At the r²SCAN level, a solid solution of cobalt in copper at a temperature of 800 K shows a free energy change per solute atom on segregation from the bulk to grain boundaries of -0.088 eV, an E_seg at the most stable site of -0.074 eV and a misfit volume ΔV of 0.419 Å³. At the r2SCAN+rVV10 level, monoclinic In2Si2O7(110) on rhombohedral NaErS2(10-11), fit 2 shows a W_sep of 1.05 J/m2, a closest atomic contact across the interface of 2.14 angstrom and an interface dipole potential step ΔV of 0.567 eV.